Compound	Symmetry	System	Theory	Remark	Result
lanthanum yttrium oxide La₂YO₂	I4/mmm	-	r2SCAN meta-GGA	-	energy of formation -2.3 eV per atom
Pb2AlTaO6	R-3	-	rev-vdW-DF2	-	mean electron mass 0.93 electron masses
CSe₂	Pa3̄	at a pressure of 1 GPa	PET-OMat-S+D3(BJ) (machine-learned potential)	-	volume 27 Å³ per atom
Bi₂SeO₆	Ccce	-	HSE06 hybrid DFT	-	onset of strong absorption (10 per μm) 4.553 eV; reflectance at 589 nm 16.41 %; refractive index at 589 nm 2.361; extinction coefficient at 589 nm 0.000; refractive index at 193 nm 2.429; extinction coefficient at 193 nm 1.567
intermetallic Sc₃ZrRu₄	C2/m	-	MACE-MPA-0 (machine-learned potential)	without LO-TO splitting	top optical phonon 239 cm⁻¹
intermetallic TiAlMo₁₂	P2/m	at a pressure of 12 GPa	DFT (PBEsol)	-	density of states within about 0.4 eV of the Fermi level 0.593 states/eV per atom
ZrCr6Ge6	P6/mmm	-	MS-PBEl	doubtful: it includes the strain energy of another functional's geometry	energy of formation -0.2 eV per atom
intermetallic Au₃Cu	Imm2	-	r2SCAN meta-GGA	-	density of states within about 0.2 eV of the Fermi level 0.231 states/eV per atom; mean Fermi velocity 11.58 10⁵ m/s; energy relative to the Pmmn structure 13.63 meV/atom